Computed values

reaction of Al(CH₃CH(CH₂)CH₃)2* with CuI* to form Al(CH₃CH(CH₂)CH₃)2I* and Cu* on aluminum-terminated θ-CuAl₂(001) / rev-vdW-DF2 (remark: the barrier may be too low, as DFT didn't follow the whole path) / stretched Cu-I bond length in the TS geometry (bond breaking): 4.03 Å / aluminum-iodine distance in the activated complex (bond being formed): 3.56 Å / magnitude of the TS imaginary frequency with the slab atoms held fixed: 21 cm⁻¹ / Bader charge on the adsorbate in the transition state (net): -1.41 e / E_ZPE(TS) − E_ZPE(IS): 0.01 eV
surface reaction CuI* + B* = Cu* + BI* on the (111) facet of Cu / rev-vdW-DF2 (remark: the saddle is only one stage's, and another may be higher; DFT didn't follow the whole path) / stretched Cu-I bond length in the TS geometry (bond breaking): 2.41 Å / iodine-boron distance in the activated complex (bond being formed): 3.25 Å / magnitude of the TS imaginary frequency with the slab atoms held fixed: 27 cm⁻¹ / Bader charge on the adsorbate in the transition state (net): -0.13 e / E_ZPE(TS) − E_ZPE(IS): 0.00 eV